PdPtZn2 [P4/mmm] / DFT (r2SCAN) / ΔE<sub>f</sub>: -0.62 eV per atom
Cu<sub>2</sub>AlBSe<sub>4</sub> [I-4] / hybrid DFT (HSE06) / ΔE<sub>f</sub>: -0.51 eV per atom
SnSi4 [Pnma] / HSE06+D3 / ΔE<sub>f</sub>: 0.08 eV per atom
Cd3O2Cl2 [P21/c] / r2SCAN+rVV10 / ΔE<sub>f</sub>: -1.36 eV per atom
Nb<sub>2</sub>O<sub>2</sub>Br<sub>3</sub>Cl [P1] / r2SCAN+D4 / ΔE<sub>f</sub>: -1.87 eV per atom
Nb<sub>3</sub>Se<sub>2</sub> [I4/mmm] / optB86b-vdW / ΔE<sub>f</sub>: -0.62 eV per atom
NbSeBr [C2/m] / r2SCAN+D4 / ΔE<sub>f</sub>: -0.95 eV per atom
Li<sub>2</sub>PtTe [Cmcm] / r2SCAN+rVV10 / ΔE<sub>f</sub>: -0.73 eV per atom
K<sub>3</sub>RhH<sub>4</sub>F<sub>10</sub> [P1] / r2SCAN+rVV10 / ΔE<sub>f</sub>: -2.23 eV per atom
Y<sub>2</sub>AlSi<sub>2</sub> [P4/mbm] / DFT (r2SCAN) / ΔE<sub>f</sub>: -0.77 eV per atom
ScB [P6<sub>3</sub>/mmc] / r2SCAN+rVV10 / ΔE<sub>f</sub>: -0.66 eV per atom
Zn4PtO5 [P42/mmc] / DFT (r2SCAN) / ΔE<sub>f</sub>: -1.37 eV per atom
LiN [Pmmm] / DFT (r2SCAN) / ΔE<sub>f</sub>: -0.39 eV per atom
LiPO<sub>3</sub> [R-3] / r2SCAN+rVV10 / ΔE<sub>f</sub>: -2.44 eV per atom; vs experiment: LiPO3 (monoclinic, P2/c): formation enthalpy -1254.8 kJ/mol, or -2.601 eV/atom (298 K)
Al5AsO9 [P-3] / r2SCAN+rVV10 / ΔE<sub>f</sub>: -3.02 eV per atom
PtCu3Be4 [Im-3m] / DFT (r2SCAN) / ΔE<sub>f</sub>: -0.27 eV per atom
SrPbTi<sub>2</sub>O<sub>6</sub> [P4mm] / hybrid DFT (HSE06) / ΔE<sub>f</sub>: -2.81 eV per atom
Cd<sub>3</sub>AsI<sub>3</sub> [Pmm2] / r2SCAN+rVV10 / ΔE<sub>f</sub>: -0.50 eV per atom
RhPS<sub>4</sub> [C2/m] / r2SCAN+D4 / ΔE<sub>f</sub>: -0.45 eV per atom
Li3CoF5 [P3] / r2SCAN+U / ΔE<sub>f</sub>: -2.88 eV per atom
CrOBr2 [Immm] / r2SCAN+rVV10 / ΔE<sub>f</sub>: -1.25 eV per atom
CdIBr [Pmmn] / r2SCAN+rVV10 / ΔE<sub>f</sub>: -0.82 eV per atom
Sr<sub>6</sub>Pb<sub>2</sub>TeBr<sub>14</sub> [Cm] / HSE06+D3 / ΔE<sub>f</sub>: -2.02 eV per atom
NaBa<sub>3</sub>Ge<sub>4</sub> [Pmm2] / DFT (r2SCAN) / ΔE<sub>f</sub>: -0.58 eV per atom